DFT results

Compound  Space group  System  Theory  Remark  Result
NiF₂(110) surface  -  reaction Ni* + F* + SiI4(g) → NiI* + SiFI3(g) at a top Ni atom (originally bonded to 5 F), 1.20 nm² cell  r2SCAN+rVV10  not checked against measurements  energy of reaction for ligand uptake -0.99 eV
W-site Ca in free-standing 2H-WSe₂ single layer  -  -  r2SCAN+rVV10  not checked against measurements  E_form (neutral, vs. fcc Ca and bcc W) 1.48 eV
amorphous mixed oxide of indium, gallium and zinc in the atomic proportions 5:1:6  -  O atom (bonded to 1 Ga and 3 Zn; 2.75 Å from the defect) at interstitial H (charge -1; as H on metal; nearest metals In at 1.8 Å, Ga at 2.2 Å, Zn at 2.6 Å, Zn at 2.7 Å and Ga at 2.9 Å)  HSE06 on r2SCAN geometries  such values missed their lab check; a learned potential made the glass; usually not the lowest form at this charge  electric quadrupole coupling constant C_Q of the O-17 nucleus -2.39 MHz
Rh  Fm3̄m  (111) cleavage through a layer of substitutional La on Rh sites, 4.0 La per nm² or 1 per 4 primitive cells of the plane, neutral cell, cut between atomic planes 2.19 Å apart  r²SCAN  not checked against measurements; r2SCAN probably overstates the clean faces' magnetism  rigid ΔW_sep per La atom (doped minus pure crystal) -1.62 eV; ideal cleavage strength (rigid separation) 24.0 GPa; relative change in cohesive strength (peak traction) vs. the pure crystal -30.6 %
OH–Si(111) with one OH on every atop site  -  band of the Si-O stretch of O bonded to Mo and Si (mixed with the Mo-O stretch of O bonded to Mo and Si; motion of the slab's own bonds; one mode per cell) at the reacting site after the step O-H* + MoO2Cl2 → O-MoO2Cl* + HCl, 1.2 nm² cell  GGA-PBEsol  an idealized termination; the product may have lower forms  mean length of the bonds involved in the stretch 1.719 angstrom
oxygen vacancy with incorporated hydrogen near the interface between amorphous ZrO₂ and the amorphous Al₂O₃ beneath it  -  1.9 Å into the amorphous Al2O3 from interface 1  r²SCAN  one site in one model; includes a wider rearrangement of the stack; not checked against measurements  detachment energy of hydrogen as a free atom, with the charge state staying at +1 4.25 eV; dissociation energy for release of a free H atom, EF = E_CBM of a-ZrO₂ 2.71 eV
α-Al₂O₃  -  substitutional Ca impurity at the Al site paired with a substitutional Hf impurity at the Al site, charge +2, spin 1, about C1 symmetry, nucleus: O with 4 Al at 1.88 to 2.16 Å and 1 O at 2.13 Å, 7.15 Å from the atom with the most spin  HSE  -  ¹⁷O A-tensor eigenvalue of smallest magnitude 9.96 MHz; principal component of A(¹⁷O) with the second-largest magnitude 10.1 MHz; oxygen-17 hyperfine interaction tensor eigenvalue farthest from zero -108 MHz; core correction A1c to the ¹⁷O Fermi-contact hyperfine coupling 33.1 MHz
the transition state of the gas-phase ligand exchange IrCl3 + SiH(CH3)3 → IrHCl2 + SiCl(CH3)3  -  triplet path, step 2 of 2  ωB97X-D3(BJ)  -  Si-Cl internuclear distance for the bond formed in going from reactants to products 2.48 angstrom; Si-Cl Mayer bond order (bond formed by the reaction) 0.54
reaction AlH(CH3)2* → AlH(CH3)* + CH3* on Al-terminated γ-TiAl(110) precovered with 17.5 Al per nm²  -  1.37 nm² cell  RPBE//rev-vdW-DF2  an adsorbed state may be short-lived; the barrier may be far too high, as the top wasn't joined to the reactant; no saddle, as the path falls straight to the products  barrier along the proposed path, relative to the adsorbed reactant 0.53 eV
reaction SiH₂I₂* → SiH₂I* + I* on Si-terminated TaSi₂(101̄2) precovered with 7.9 CH₃O per nm²  -  1.53 nm² cell  r2SCAN+rVV10//rev-vdW-DF2  the same calculation in rev-vdW-DF2 missed its lab check on clean surfaces' barriers; the surface itself rearranges; the layer rearranges into a lower form than its reference; an adsorbed state may be short-lived; it may split as it lands; the layer has a lower arrangement that the search missed; counts from the reactant's rearranged layer; the top may be too high, as its layer is in a higher form than the reactant's; the search may have missed a lower arrangement of the layer; may include a further rebuilding of the surface; the barrier may be far too high, as the top wasn't joined to the reactant; no saddle, as the path falls straight to the products; further bonds break past the saddle  barrier along the proposed path, relative to the adsorbed reactant 1.27 eV
Al₃Ni₂  P3̄m1  one Br atom captured by the Al monovacancy, the lowest of the inequivalent Al sites, Br next to 5 Ni and 3 Al, including the vacancy's formation, Br taken from Br2 gas, removed Al referred to the pure element  r²SCAN  not checked against measurements  energy of solution ΔE_sol (ZPE not included) 3.24 eV; ZPE-corrected solution energy 3.25 eV
SiH₂Cl₂/IrO₂(110), clean surface  -  coverage 0.83 per nm², reacted: split into SiHCl (on Ir and O), H (on O) and Cl (on Ir), 1 Si-H and 1 Si-Cl bonds opened  rev-vdW-DF2  the same calculation in r2SCAN+rVV10 missed its lab check; the thin slab distorts; other products may be lower  ΔE_ads, reactive, from the gas phase (exothermic < 0) -4.21 eV
the reaction MoO2I2* → MoO2I* + I* on Mo(321) precovered with 10.8 H per nm²  -  1.11 nm² cell  r2SCAN+rVV10//rev-vdW-DF2  the same calculation in rev-vdW-DF2 missed its lab check on clean surfaces' barriers; the layer rearranges into a higher form than its reference, and a lower one may exist  saddle-point energy with respect to the gaseous reactant -5.73 eV; ΔETS relative to the clean surface (gas-phase reference for both) 1.91 eV
fluorite CaF₂  -  substitutional Re impurity at the Ca site  DD-RSH-CAM  -  nearest-neighbour distance dNN of Re (neighbour: F), charge -5 2.92 angstrom; rhenium displacement from the lattice site in the -5 charge state 0.84 angstrom
InP  F4̄3m  periodically ordered alloy containing 1 As_P per 8 P lattice sites, neutral In8P7As cell of symmetry F-43m, in shear on (111) along [11-2], other stresses relaxed  RPBE  -  Cauchy shear stress at 21% shear strain 3.40 GPa; Cauchy shear stress at 24.5% shear strain 3.68 GPa; Cauchy shear stress at 28% shear strain 3.91 GPa; Cauchy shear stress at 31.5% shear strain 4.08 GPa; Cauchy shear stress at 35% shear strain 4.20 GPa; Cauchy shear stress at 38.5% shear strain 4.20 GPa
C dangling bond (backed by three Si) with added OH near the interface of Al2O3 on 4H-SiC(0001)  -  1.0 Å into the 4H-SiC from interface 2, the C face, (000-1), of 4H-SiC against Al2O3  HSE  one site in one model; its depth differs with its charge  net spin moment of the cell at charge 0 0.00 Bohr magnetons
a-HfSiO₄  -  reaction Si-O + CH3OH → Si-OCH3 + H-O of one molecule with one Si-O bond, at one 1.63 Å bond picked as typical, with the attacked Si bonded to 4 O, and the leaving O to 1 Si and 1 Hf at an angle of 137° to the bond  rev-vdW-DF2 on r2SCAN+rVV10 geometries  the same calculation in r2SCAN+rVV10 missed its lab check on reaction energies; a learned potential made the glass; other bonds change too; the search is unsure in glasses with a metal; the attacked bond doesn't fully break  energy of reaction from the separated gas molecule and glass, negative when energetically favored 1.00 eV
amorphous Ga-Zn oxide (Ga:Zn = 2:1)  -  Ga atom (neighbours O at 1.84, 1.89, 1.91 and 1.94 Å; nearest metal Zn at 2.98 Å; 4.87 Å from the defect) at an O vacancy (charge +1; the missing O was bonded to 2 Ga and 1 Zn; nearest metals Ga at 1.9 Å, Zn at 2.5 Å, Zn at 2.9 Å, Ga at 3.2 Å and Ga at 3.5 Å)  LAK on r2SCAN geometries  a learned potential made the glass; this form is never the stable one in HSE06  atomic s spin population ρs in the PAW sphere 0.003 electrons; spin-up minus spin-down p occupancy of the atom's PAW sphere 0.003 electrons; d spin density integrated over the atom's PAW sphere 0.001 electrons
4H-SiC  P6₃mc  substitutional Mg impurity at the Si site paired with a substitutional Mg impurity at the Si site, on the hexagonal site of Si and the quasi-cubic site of Si, net spin 3 μB at charge -1 and 2 μB at charge -2, in a metastable form at charge -2  DD-r2SCAN  the spin is unsure; the pair isn't bound at some charges; such values missed their lab check  ΔE_rel at q = -1, initial geometry q = -2 0.36 eV; HR factor, q = -1, starting at the q = -2 geometry 5.1; ħΩ (charge -1, -1/-2 configuration coordinate) 62 meV; ΔE_rel at q = -2, initial geometry q = -1 0.44 eV; HR factor, q = -2, starting at the q = -1 geometry 5.9; ħΩ (charge -2, -1/-2 configuration coordinate) 68 meV
silicon-rich amorphous SiN:H containing 13 at.% hydrogen (modeled as Si₅₂N₅₆H₁₆)  -  reaction Si-N + HBr → Si-Br + H-N of one molecule with one Si-N bond, lowest found in a search over such bonds  rev-vdW-DF2 on r2SCAN+rVV10 geometries  the same calculation in r2SCAN+rVV10 missed its lab check on reaction energies; the glass is a bond-switching model; the attacked bond doesn't fully break  energy of reaction from the separated gas molecule and glass, negative when energetically favored -0.68 eV
amorphous In-Ga-O with In:Ga = 1:1  -  In atom (bonded to 5 O and 1 H; to 5 O without the defect; 1.94 Å from the defect) at an O vacancy with one H 3.4 Å away (charge -1; as H on metal; the missing O was bonded to 3 In and 1 Ga; the metals nearest to the vacant site are In at 1.5 Å, In at 2.0 Å, Ga at 2.2 Å, In at 3.3 Å and Ga at 3.6 Å)  r²SCAN  such values missed their lab check, which had only other elements; a learned potential made the glass; metals trap two of the electrons, and in HSE06 such forms are almost never as stable as charge +1  indium-115 quadrupolar coupling C_Q 332 MHz; quadrupole asymmetry parameter η 0.51
amorphous In-Zn-O with In:Zn = 1:1  -  O atom (bonded to 3 In and 1 Zn; 2.71 Å from the defect) at an O vacancy holding two H (charge +2; as one H on metal and a hydroxyl; the missing O was bonded to 2 In and 2 Zn; nearest metals Zn at 1.9 Å, In at 2.1 Å, Zn at 2.6 Å, In at 3.0 Å and In at 3.6 Å)  r²SCAN  such values missed their lab check; a learned potential made the glass  electric quadrupole coupling constant C_Q of the O-17 nucleus -1.29 MHz; quadrupole asymmetry parameter η 0.60
uncovered (110) face of tungsten  -  surface W atom (bonded to 10 W, and to C and Ni of the adsorbate; level with the adsorbate-free surface's top heavy atom; one of 2 alike) beside the adsorbed product of the step Ni(CO)4 → Ni(CO)3* + CO*, coverage 0.88 per nm²  r2SCAN on r2SCAN+rVV10 geometries  the product may have lower forms  net Bader charge of the tungsten atom in the ground state 0.26 e; Bader charge on core-ionised W, counting the hole's positive charge -0.35 e; spread of the W 4f7/2 initial-state shifts across like atoms (highest minus lowest) 0.21 eV
amorphous In-Zn-O with In:Zn = 1:3  -  Zn atom (bonded to 4 O; 3.53 Å from the defect) at an O vacancy (charge +2; the missing O was bonded to 1 In and 2 Zn; nearest metals Zn at 2.2 Å, In at 2.2 Å, Zn at 2.2 Å, Zn at 2.5 Å and Zn at 2.8 Å)  r²SCAN  not checked against measurements; a learned potential made the glass; without the cell's charged background, about 0.2 eV higher per unit of positive charge; with the core hole its sign may differ  initial-state zinc 1s core-electron binding energy minus its mean value in the film without defects 0.10 eV; Zn 1s binding energy shift in the initial-state approximation, relative to the same atom without the defect -0.09 eV